single V atom on free-standing graphene with a six-atom vacancy (one ring removed) whose 6 edge atoms are each terminated by one F by HSE06+rVV10 on r2SCAN+rVV10 geometries (remark: not checked against measurements; a trap on the path costs more to leave; leaving the opening costs more) → barrier to pass through the sheet from where it lands 0.50 eV
protonolysis reaction Mo(OH)3F3(g) + H2O(g) → Mo(OH)4F2(g) + HF(g) by CCSD(T)//ωB97X-D3(BJ) (remark: the same calculation in ωB97M-V missed its lab check on transition metals' reaction enthalpies) → reaction enthalpy at 298 K 17.5 kJ/mol
4H-SiC:V (P63mc, 1.56% of Si sites, [V] = 7.6×10²⁰ cm⁻³), neutral dopants periodically arranged on quasi-cubic sites (4 C neighbors, C_s symmetry), undoped lattice constants from r2SCAN, SOC omitted by TASK on r2SCAN geometries (remark: not checked against measurements; another form is close in energy, and other methods may prefer it) → shift of the valence band edge on doping (aligned at the host's cores) -0.051 eV, spectral weight kept by the valence band edge 95 %, share of the valence band edge on V 0.9 %, spin splitting of the valence band edge (minority minus majority) 0.005 eV, shift of the conduction band edge on doping (aligned at the host's cores) -0.017 eV, spectral weight kept by the conduction band edge 62 %
reaction TiCpCl3* → Ti(cyclo[CCHCHCHCH])Cl3* + H* on Al-terminated γ-TiAl(110) precovered with 7.3 CH3 per nm², surface cell area 1.37 nm² by harmonic transition-state theory on optB88-vdW//rev-vdW-DF2 (remark: the same calculation in rev-vdW-DF2 missed its lab check on clean surfaces' barriers; the surface itself rearranges; the layer rearranges into a lower form than its reference; the barrier may be too high, as the path starts above the reactants' lowest state; counts from the reactant's rearranged layer; the top may be too high, as its layer is in a higher form than the reactant's; a lower path, on which other bonds change too, may exist; may be too fast, as any rise to the separated fragments isn't counted) → log10 of the forward rate constant in s⁻¹ (200 °C) -16.4, log10 of the forward rate constant in s⁻¹ (300 °C) -11.5, log10 of the forward rate constant in s⁻¹ (400 °C) -8.0
shorted capacitor of wurtzite Al0.67Sc0.33N (0001) on Al(111) and under Ru(0001), 8 cation planes thick, ordered alloy with zigzag chains of the rarer cation, fcc Al and hcp Ru strained to fit the film, abrupt single-domain model, polarized away from the top interface, planes counted from the interface that the polarization points away from by r2SCAN+rVV10 (remark: not checked against measurements) → density of states at the Fermi level in cation plane 7 0.0059 per eV per cation, density of states at the Fermi level in cation plane 8 0.044 per eV per cation
*AlClI3 → *AlI3 + *Cl on NiAl(100) (Al-terminated) by RPBE//rev-vdW-DF2 (remark: an adsorbate has partly split) → activation barrier from the adsorbed reactant 0.18 eV
Si(110) surface with every top-layer atom capped by a single H, one impact of a neutral 25 eV Ar atom, θ_i = 0°, b = 1.30 Å from H at +1.2 Å and 1.31 Å from Si at 0 Å relative to the top, T_slab = 0 K, depth positive below the host's top atom and negative above by r2SCAN molecular dynamics (remark: one trajectory, not a mean) → depth of the projectile (at 42.4 fs) -0.02 Å, depth of the projectile (at 50.9 fs) 0.48 Å, depth of the projectile (at 61.2 fs) 0.93 Å, depth of the projectile (at 102.8 fs) 1.07 Å, depth of the projectile (at 207.5 fs) 0.27 Å, depth of the projectile (at 304.3 fs) -1.92 Å
amorphous InGaO_x (In/Ga = 1/2), O atom (bonded to 1 In and 2 Ga; 3.44 Å from the defect) at an O vacancy (charge 0; the missing O was bonded to 2 In and 1 Ga; nearest metals In at 1.6 Å, Ga at 1.8 Å, In at 2.7 Å, Ga at 3.0 Å and Ga at 3.3 Å) by LAK on r2SCAN geometries (remark: such values missed their lab check; a learned potential made the glass) → quadrupole coupling C_Q of ¹⁷O 5.10 MHz
OH⁻-induced Si–O bond scission in Si(CH3)(OH)2–OSiH3 (low-k OSG cluster model) in aqueous solution, 2 additional explicit H₂O, etchant at 1 mol L⁻¹, associative reaction path by ωB97M-V/SMD//B3LYP-D4 (remark: this method missed its lab check) → Gibbs energy barrier at 25 °C (largest rise from the reactants or any minimum reached first) 54.5 kJ/mol, log10 of the Eyring rate per bond in s⁻¹ (25 °C, 1 mol/L of etchant) 3.2, log10 of the second-order Eyring rate constant per bond in L mol⁻¹ s⁻¹ (25 °C, dilute limit) 6.1
aqueous cleavage of the Hf-O bond of Hf(OH)3-OAl(OH)2(H2O) (a cluster model of doped or mixed HfO2) by water, +3 explicit H2O, pure H2O, hydrolysis by r2SCAN-D4/SMD//B3LYP-D4 (remark: this method missed its lab check; the change with temperature is unreliable; the metal has fewer neighbors than in many solids, so may react far more easily than its film; the metal may hold too few waters; ωB97M-V's barriers on metals are below measured ones; forms with a further bridge, which can be much lower, were left out) → log10 of the Eyring rate per bond in s⁻¹ (80 °C, in pure water) 5.1, log10 of the Eyring rate per bond in s⁻¹ (160 °C, in pure water) 6.2
one nitrogen atom introduced into the amorphous TiN structure, in one cell, at the highest saddle of the easiest endless path, with nearby atoms N 1.72, Ti 1.92, Ti 2.04, Ti 2.14 Å away by r²SCAN (remark: a learned potential made the glass) → Bader charge of N -1.20 e, rough partial volume of N 6.6 Å³, largest displacement of a host atom (one of Ti) 1.10 Å
protonolysis reaction SiHCl2CH3(g) + HCl(g) → SiHCl3(g) + CH4(g) by PW6B95-D3(BJ)//ωB97X-D3(BJ) (remark: the same calculation in ωB97M-V missed its lab check on activation energies) → activation enthalpy at 298 K (from separated reactants, singlet path) 175.2 kJ/mol
CaF2 (111), reaction Ca* + 2 F* + 2 SiBr4(g) → Ca vacancy + CaBr2(g) + 2 SiFBr3(g) at a top Ca atom (originally bonded to 7 F), 1.52 nm² surface cell by RPBE//r2SCAN+rVV10 (remark: r2SCAN+rVV10 missed its lab check on which materials etch) → overall reaction energy per atom removed 3.32 eV
P-4m2 phase of GaAlAs2 in which silicon substitutes for 12.5% of the aluminum atoms (1.4×10²¹ dopants per cm³), chemically ordered alloy, periodic neutral impurities, r2SCAN lattice of the undoped host, spin-orbit coupling neglected by TASK on r2SCAN geometries (remark: the same calculation in HSE06 missed its lab check) → calculated change in the band gap (undoped host with as many electrons in jellium) -0.034 eV
pristine Ag(111), ordered monolayer of the alcohol C4H10O (R-OH → RO* + ½ H2, R = butyl), 4.63 molecules per square nanometre, with 1 in the computational cell by rev-vdW-DF2 (remark: not checked against measurements) → reaction energy per molecule (from the uncoated surface and the gas, negative if favourable) -0.03 eV, reaction energy per area (from the uncoated surface and the gas, negative if favourable) -0.1 eV/nm², work function of the uncoated surface 4.77 eV
reaction Ru(Me-amd)2(CO)2* → Ru(Me-amd)2(CO)* + CO* on Ru(10-15) precovered with 5.9 Si per nm², 1.69 nm² cell, Me-amd: N,N'-dimethylacetamidinate by r2SCAN+rVV10//rev-vdW-DF2 (remark: the same calculation in rev-vdW-DF2 missed its lab check on clean surfaces' barriers; no saddle, as the path falls straight to the products) → energy of the proposed path's top relative to the gas-phase reactant -3.13 eV
a single Pd adatom on bare β-Mo2N(001) by RPBE (remark: the same calculation in r2SCAN+rVV10 missed its lab check on metal adatoms) → adsorption energy from the free atom (negative if bound) -3.332 eV
orthorhombic IrSi (space group Pnma, No. 62), diffusion of interstitial He, the diffusing helium pushes a host silicon atom off its site and takes its place along the way by r2SCAN+rVV10 on rescaled r2SCAN geometries (remark: not checked against measurements; the barrier within one plane is at rougher settings; one hop wasn't confirmed by a DFT saddle, so a barrier may be higher) → migration barrier for diffusion within the (001) plane (without zero-point energy) 1.44 eV, migration barrier for diffusion within the (001) plane (with zero-point energy from r2SCAN) 1.40 eV
initially bare TiN(100), then modified (N replaced by 3 F: 1.4 per nm²), recoil ejection of TiF2 from the surface, kick along the outward normal to the group TiF2 as a whole with ligands that it shared with its neighbours, which has 4 Ti-N and 4 F-Ti bonds to the surface and whose Ti lies 1.79 Å below the highest atom, 0.71 nm² cell at 0 K, one trajectory after a recoil of 9.158 eV by r2SCAN molecular dynamics → kinetic energy of the TiF2 along the normal (at 13.09 fs) 7.99 eV, kinetic energy of the TiF2 along the normal (at 23.87 fs) 6.32 eV, kinetic energy of the TiF2 along the normal (at 40.28 fs) 3.94 eV, kinetic energy of the TiF2 along the normal (at 59.06 fs) 2.52 eV, kinetic energy of the TiF2 along the normal (at 81.52 fs) 1.79 eV, kinetic energy of the TiF2 along the normal (at 106.78 fs) 1.29 eV
monoclinic HfO2 (space group P21/c, No. 14), Al–Y defect pair (Al_Hf–Y_Hf), q = -2 by r²SCAN (remark: such values missed their lab check) → initial-state O 1s binding-energy shift from the perfect crystal (one atom 0.8 Å from the defect's centre) -1.11 eV, initial-state O 1s binding-energy shift from the perfect crystal (one atom 2.2 Å from the defect's centre) -0.55 eV, initial-state O 1s binding-energy shift from the perfect crystal (one atom 2.3 Å from the defect's centre) -0.61 eV, initial-state O 1s binding-energy shift from the perfect crystal (one atom 2.5 Å from the defect's centre) -0.56 eV, initial-state O 1s binding-energy shift from the perfect crystal (one atom 3.0 Å from the defect's centre) -0.46 eV, initial-state O 1s binding-energy shift from the perfect crystal (one atom 3.1 Å from the defect's centre, the lower in value of 2 sorts there) -0.76 eV
P63mc 4H-SiC with 2.78% S occupancy of the C sublattice (1.3×10²¹ cm⁻³), periodic array of neutral dopants, hexagonal site beside 4 Si, at the undoped r2SCAN lattice, site symmetry m, no SOC by TASK on r2SCAN geometries (remark: not checked against measurements; another form is close in energy, and other methods may prefer it; the conduction band edge is ill-defined) → shift on doping of the lowest level into which the conduction band edge splits -0.842 eV, spectral weight of the lowest level into which the conduction band edge splits 33 %, shift on doping of the second-lowest level into which the conduction band edge splits -0.031 eV, spectral weight of the second-lowest level into which the conduction band edge splits 46 %, shift on doping of the third-lowest level into which the conduction band edge splits 0.459 eV, spectral weight of the third-lowest level into which the conduction band edge splits 15 %
surface obtained by adding 1.1 F atoms per nm² to bare Al(110), recoil ejection of AlF from the surface, COM kick to AlF along the outward normal, 7 Al-Al bonds to slab, group's Al at depth 1.68 Å from topmost atom, A_cell = 0.90 nm², T = 0 K by r2SCAN molecular dynamics (remark: this method missed its lab check on differences between elements' cohesive energies; the threshold for a recoil of one of its atoms alone could be quite different) → threshold recoil energy 2.49 eV, ratio of the threshold recoil energy to the frozen-atom removal energy 1.09
4H-SiC, Mg–Si defect pair (Mg_Si–Si_C), 4H polytype, charge -1, spin 1/2, on the quasi-cubic site of C and the quasi-cubic site of Si, about C3v symmetry, nucleus: C with 4 Si at 1.87 to 1.89 Å, 5.8 Å from the atom with the most spin, mean of 6 alike by r2SCAN on HSE06 geometries (remark: in a test radical the isotropic part was over 25% off the all-electron value) → isotropic ¹³C hyperfine coupling a 2.07 MHz, axial ¹³C hyperfine coupling b (A∥ = a + 2b) 0.36 MHz
a-InGaZnO (In:Ga:Zn = 2:1:2), H atom (neighbours Ga at 1.59 Å (which has 3 O), Zn at 1.76 Å (3 O); nearest O at 2.61 and 2.67 Å) at an O vacancy with one H 3.3 Å away (charge 0; as H on metal; the missing O was bonded to 1 In, 1 Ga and 1 Zn; the metals nearest to the vacant site are In at 1.7 Å, Zn at 2.1 Å, In at 2.2 Å, Ga at 3.4 Å and In at 3.5 Å) by r²SCAN (remark: not checked against measurements; a learned potential made the glass; this form is never the stable one in HSE06) → isotropic ¹H hyperfine coupling 2.1 MHz, principal ¹H hyperfine value (smallest in size) 1.0 MHz, principal ¹H hyperfine value (middle in size) 1.3 MHz, principal ¹H hyperfine value (largest in size) 4.1 MHz
gas-phase silylation Ir(hfac)(CO)2 + SiH4 → Ir(SiH3)(CO)2 + Hhfac, Hhfac: hexafluoroacetylacetone (enol), hfac: hexafluoroacetylacetonate by ωB97X-D3(BJ) → Ir-Si distance (new bond in the first product) 2.30 Å, Ir-Si Mayer bond order (new bond in the first product) 1.12, Hirshfeld charge on the Ir in the first product -0.03 e, H-O distance (new bond in the second product) 0.99 Å, H-O Mayer bond order (new bond in the second product) 0.88
Co diffusion along the coincidence interface of Ru(0001) with β-Si3N4(0001), commensurate 25:3 interface supercell, rotated 30°, Si3N4 strained 2.6%/2.6% by r²SCAN (remark: this method missed its lab check; an idealized interface) → energy of the substitutional Co above the most stable state of Co there 0.00 eV, energy of the pair of substitutional Co and a vacancy on Ru sites above the most stable state of Co there 1.11 eV, energy of the Co interstitial or interstitialcy above the most stable state of Co there 0.99 eV
nitrided SiO2 layer on the basal faces of 4H-SiC, C atom (bonded to 1 H at 1.11 Å and 3 Si at 1.86 to 1.90 Å; bonded to the added H; 1.1 Å into the 4H-SiC from the interface at the C face (000-1) of 4H-SiC) at interstitial H (charge 0; spin moment 1 μB; 2.1 Å into the 4H-SiC from the interface at the C face (000-1) of 4H-SiC) in a stack by r2SCAN ΔSCF on HSE06 geometries (remark: atoms' shifts narrowly missed their lab check; one small model of the interface; the mean of any spin-split line) → core-level C 1s binding-energy shift (relative to the mean line inside the 4H-SiC without the defect) 0.27 eV
CuAu-type In0.5Ga0.5As, Ag-for-Ga substitution, spin magnetic moments of 1 and 0 μB in charge states -1 and -2, respectively by HSE (remark: such barriers missed their lab check, and real ones can be far lower) → classical capture barrier from the configuration-coordinate curves (electron capture at charge -1) 0.01 eV, Marcus capture barrier (electron capture at charge -1) 0.01 eV, Marcus capture barrier (hole capture at charge -2) 0.43 eV
rutile (TiO2), Mg-for-Ti substitution, spin-polarized, total moment 0 μB at charge state 0 and 1 μB at charge state -1, not the lowest-energy structure but a metastable one at charge state -1 by HSE (remark: the same atoms are lower as another defect; one charge is never the lowest (negative U); depends on the cell's size) → transition level above valence band (0/-1) 3.00 eV, transition level below conduction band (0/-1) 0.42 eV
cubic BN (F-43m) containing 5.3×10²¹ cm⁻³ substitutional Ge on N sites (6.25% site fraction), non-SOC calculation, ordered array of charge-neutral dopants, undoped r2SCAN cell parameters, dopant point group -43m by HSE06 on r2SCAN geometries (remark: not checked against measurements; another form is close in energy, and other methods may prefer it; its carriers are neither clearly free nor bound; the valence band edge is ill-defined) → calculated mean energy of the majority-spin Ge p level in the gap (above the valence band edge) 1.41 eV, calculated bottom of the majority-spin Ge p level in the gap (above the valence band edge) 1.21 eV, calculated top of the majority-spin Ge p level in the gap (above the valence band edge) 1.62 eV, filling of the majority-spin Ge p level in the gap 100 %, share on Ge of the majority-spin Ge p level in the gap 35 %
reaction MoCp2* → Mo(Cp)* + (Cp)* on Si-terminated Mo5Si3(110) by harmonic transition-state theory on optB88-vdW//rev-vdW-DF2 (remark: the same calculation in rev-vdW-DF2 missed its lab check on barriers; the barrier may be far too high, as the path may not begin at the reactant's lowest pose; the saddle is mainly another motion than the bond's breaking) → log10 of the forward rate constant in s⁻¹ (200 °C) 2.6, log10 of the forward rate constant in s⁻¹ (300 °C) 4.6, log10 of the forward rate constant in s⁻¹ (400 °C) 6.0, log10 of the backward rate constant in s⁻¹ (300 °C, per site at unit coverages) 0.2
cleavage of SiHCl3* into SiCl3* + H* on a NbSi2(10-12) slab terminated by Si and pre-covered by 3.9 CH3O per nm², surface cell area 1.53 nm² by optB88-vdW//rev-vdW-DF2 (remark: the same calculation in rev-vdW-DF2 missed its lab check on clean surfaces' barriers; the saddle is mainly another motion than the bond's breaking; the clean surface's value is doubtful) → energy of the transition state less that on the clean surface, both relative to the gas -0.11 eV